Computed values

According to r²SCAN, monoclinic NiCu4Al5 (C2/m) (remark: doubtful: it includes the strain energy of another functional's geometry) has a mixing energy relative to AlCu and AlNi in the C2/m structure of -7.288 meV per atom.

At the r²SCAN level, Al5CuNi4 (C2/m) (remark: doubtful: it includes the strain energy of another functional's geometry) shows a mixing energy relative to AlCu and AlNi in the C2/m structure of -28.43 meV per atom.